Calculated properties

| Crystal | Symmetry | Case | Theory | Remark | Thermodynamic transition level ε(+1/0) relative to the valence band maximum at a hydrostatic volumetric strain of -1.5% [eV] | ε(+1/0) − E_VBM at -2% biaxial (001) strain [eV] | Fermi level above E_V at which the stable charge state changes between +1 and 0, at -1% strain under uniaxial stress along [100] [eV] | Fermi level above E_V at which the stable charge state changes between +1 and 0, at +1% strain under uniaxial stress along [100] [eV] |
|---|---|---|---|---|---|---|---|---|
| ZnGaInO₄ | #10 | W-for-In substitution paired with a Zn-on-Ga antisite defect (WIn–ZnGa), ordered cations, ground-state configuration in each charge state | HSE | the supercell may bias an open shell's anisotropy; its two charges lie on unlike sites or axes; not checked against measurements | 2.888 | 3.107 | 2.960 | 2.936 |